{"compound": "a-In2O3", "system": "108 O atoms, pristine structure from quench run 1", "method": "r2SCAN", "remark": "not checked against measurements; a learned potential made the glass", "SD over atoms of the O 1s chemical shift (initial state) [eV]": 0.27, "minimum initial-state O 1s binding energy shift relative to the mean [eV]": -0.60, "largest positive deviation of the initial-state O 1s core-electron binding energy (CEBE) from its mean over the atoms [eV]": 0.79}